DFT results

- hexagonal graphite (carbon), substitutional nitrogen (N_C) (site 1 of 2), x_N = 3.57%: rev-vdW-DF2 (remark: doubtful) total magnetic moment per cell 0.118 Bohr magnetons, largest local magnetic moment (spin contribution) 0.014 Bohr magnetons
- ZnAl2Se4 in I-4: GGA-PBEsol theoretical band gap 2.0 eV; vs observed: band gap = 3.68 eV (single crystal, 10 K, direct, from A exciton series limit, E||c, excitonic reflection spectra)
- ordered Zr0.5Ti0.5Si in Pmn21, orthorhombic: GGA-PBE mean density of states in a window of roughly ±0.2 eV centred on EF 0.301 states/eV per atom
- ordered In0.2Ga0.8As in R3m, rhombohedral: GGA-PBE volume per atom 25 Å3/atom
- La2Al2I in P63/mmc, hexagonal: GGA-PBEsol mean density of states in a window of roughly ±0.2 eV centred on EF 0.425 states/eV per atom
- K2Pb2Si2O7 in P-3, trigonal, (10-10) surface, 14.9-Å-thick slab: GGA-PBE E_vac − E_CBM 1.6 eV
- Na7Al3O8 in P-1, triclinic, neutral aluminum vacancy (V_Al) (site 1 of 3), 36 atoms per supercell: r2SCAN+rVV10 total magnetic moment per cell 3 Bohr magnetons, largest local magnetic moment (spin contribution) 0.846 Bohr magnetons
- Ta3WSi2 in C2, monoclinic, substitutional arsenic on the silicon site (As_Si) (next to 2 Si and 8 Ta), x_As = 25%: GGA-PBE unit-cell parameter a 7.992 Å, length of lattice vector b 6.113 Å, cell length c 7.998 Å, avg. dopant–NN distance (10 neighbors) 2.650 Å, change in average atomic volume 1.132 %
- TiAl2 in I41/amd, neutral Ti-on-Al antisite (next to 8 Al and 4 Ti), 24-atom cell: GGA-PBE mean density of states in a window of roughly ±0.4 eV centred on EF 0.587 states/eV per atom
- MgHf2O5 in Cmcm, (010) surface, 10.4 Å film: GGA-PBE VBM depth below vacuum 7.1 eV
- ordered In0.5Ga0.5AlO3 in R3, rhombohedral, neutral antisite gallium on the indium sublattice (Ga_In), 40-atom cell, μi = μi(pure element): LDA (remark: doubtful: it includes the strain energy of another functional's geometry) defect formation enthalpy ΔHf -0.5 eV
- AuCuAl2O4 in P-6m2, neutral O vacancy (next to 3 Al and 1 Cu), 32-atom cell: r²SCAN avg. 1NN radial relaxation around the defect (+ outward, − inward) -0.085 Å, maximum host-atom displacement Δr_max 0.338 Å